ZnO [P4/nmm] / r2SCAN+rVV10 / mass density: 6.12 g/cm³ / E_hull (compound itself excluded from the hull): 332 meV per atom / cohesive energy E_c: 3.60 eV/atom [lab value: ZnO (P63mc): cohesive energy = 728.18 kJ/mol, or 3.7735 eV per atom (atomisation enthalpy at 298 K); ZnO (wurtzite, P63mc): density = 5.675 g/cm³ (298 K, X-ray)]
AcSBr [P63mc] / r2SCAN+rVV10 / mass density: 5.78 g/cm³ / cohesive energy E_c: 5.25 eV/atom
Cs2CaHf11N16 [P-3m1], ISPIN = 1 / r²SCAN / mass density: 8.84 g/cm³ / cohesive energy E_c: 6.72 eV/atom
LiCaH3 [Pm-3m] / r²SCAN / mass density: 1.77 g/cm³ / E_hull (compound itself excluded from the hull): 30 meV per atom / cohesive energy E_c: 2.69 eV/atom
Ruddlesden-Popper Ba2ZrO4 / r2SCAN+rVV10 / mass density: 6.08 g/cm³ / E_hull (compound itself excluded from the hull): -8 meV per atom / cohesive energy E_c: 6.57 eV/atom
K2CuRhCl6 [R-3] / rev-vdW-DF2 / mass density: 3.41 g/cm³ / E_hull (compound itself excluded from the hull): 20 meV per atom
layered lithium cobalt dioxide / r²SCAN / mass density: 5.12 g/cm³ / E_hull (compound itself excluded from the hull): -56 meV per atom / cohesive energy E_c: 4.75 eV/atom [lab value: density = 5.16 g/cm³ (α-NaFeO2 type)]
cubic barium zirconium oxide / r²SCAN / mass density: 6.17 g/cm³ / E_hull (compound itself excluded from the hull): -52 meV per atom / cohesive energy E_c: 6.83 eV/atom [lab value: density = 6.26 g/cm³ (cubic, theoretical (X-ray) density)]
barium zirconium borate [R-3] / r²SCAN / mass density: 4.37 g/cm³ / E_hull (compound itself excluded from the hull): -29 meV per atom / cohesive energy E_c: 6.89 eV/atom
TaTc2As [Fm-3m] / r²SCAN / mass density: 12.59 g/cm³ / cohesive energy E_c: 6.06 eV/atom / density of states at the Fermi level: 0.208 per eV per atom
Ir3Zn [R-3m] / r²SCAN / mass density: 19.00 g/cm³ / E_hull (compound itself excluded from the hull): 54 meV per atom / cohesive energy E_c: 5.78 eV/atom / density of states at the Fermi level: 0.87 per eV per atom
Cs2Zr11NbTe8 [Cmmm] / r²SCAN / mass density: 5.87 g/cm³ / E_hull (compound itself excluded from the hull): -7 meV per atom / cohesive energy E_c: 4.90 eV/atom / density of states at the Fermi level: 0.47 per eV per atom
KYSiS4 [P21] / r²SCAN / mass density: 2.67 g/cm³ / E_hull (compound itself excluded from the hull): 10 meV per atom / cohesive energy E_c: 4.70 eV/atom
CoNiGaGe [P21] / r²SCAN / mass density: 8.91 g/cm³ / E_hull (compound itself excluded from the hull): 49 meV per atom / cohesive energy E_c: 4.23 eV/atom / density of states at the Fermi level: 0.24 per eV per atom
LaZnGa [P63mc] / r²SCAN / mass density: 6.56 g/cm³ / E_hull (compound itself excluded from the hull): -19 meV per atom / cohesive energy E_c: 3.37 eV/atom / density of states at the Fermi level: 0.08 per eV per atom
LiMgTa4O12 [Cmmm] / r²SCAN / mass density: 7.59 g/cm³ / E_hull (compound itself excluded from the hull): 81 meV per atom / cohesive energy E_c: 6.76 eV/atom / density of states at the Fermi level: 0.26 per eV per atom